First-principles data

Zr2TiN3 (Immm) was studied in RPBE (remark: doubtful: it includes the strain energy of another functional's geometry), where its ΔHf equals -1.70 eV/atom.
A sheet of ZrTe5 (Cmcm, #63) (layer number N = 1) was studied in r²SCAN+D3(BJ), where its ΔHf equals -0.49 eV/atom.
In8SbP3As4 (R3m) was studied in PBEsol, where its ΔHf equals -0.16 eV/atom.
Within MACE-MPA-0 (machine-learned potential), Pb3ZrSn2O9 (Cm, #8) is found to have a ΔHf of -1.89 eV/atom.
rock-salt ZrN (Fm-3m, #225) was studied in PBE (remark: doubtful: it includes the strain energy of another functional's geometry), where its ΔHf equals -1.76 eV/atom. When ZrN (Fm-3m) is measured, the formation enthalpy is -87 kcal/mol, or -1.89 eV/atom (298 K).
Within PBEsol, Mg3Ru2 (P4132, #213) (remark: doubtful: it includes the strain energy of another functional's geometry) is found to have a ΔHf of -0.08 eV/atom.
Within PBE+D3, Mg2SnSiN4 (I-4, #82) (remark: doubtful: it includes the strain energy of another functional's geometry) is found to have a ΔHf of -0.92 eV/atom.
Within rev-vdW-DF2, GaCCl (P-3m1, #164) is found to have a ΔHf of -0.18 eV/atom.
Within PBE, Na2PdH4 (I4/mmm, #139) (remark: doubtful: it includes the strain energy of another functional's geometry) is found to have a ΔHf of -0.25 eV/atom.
InGaAl2O6 (R3, #146) was studied in LDA, where its ΔHf equals -2.67 eV/atom.
Within PET-OMat-S (machine-learned potential), V2N (I41/amd, #141) is found to have a ΔHf of -0.89 eV/atom. Measurements on V2N (P-31m) find a formation enthalpy of -264.5 kJ/mol (298 K).
Within r²SCAN+rVV10, a sheet of claudetite I (As2O3) (layer number N = 1) (remark: doubtful: it includes the strain energy of another functional's geometry) is found to have a ΔHf of -1.24 eV/atom.
Within SevenNet-0 (machine-learned potential), MoCrC2 (P-3m1, #164) is found to have a ΔHf of 0.03 eV/atom.
K2LaScNb4O12 (I4/mmm) was studied in PBEsol (remark: doubtful: it includes the strain energy of another functional's geometry), where its ΔHf equals -2.62 eV/atom.
AgIn (Pm) was studied in LDA, where its ΔHf equals -0.01 eV/atom.
Within r²SCAN+D3(BJ), Bi2Te3 (R-3m) (remark: doubtful: it includes the strain energy of another functional's geometry) is found to have a ΔHf of -0.26 eV/atom. When it is measured, the formation enthalpy is -77.4 kJ/mol (298 K).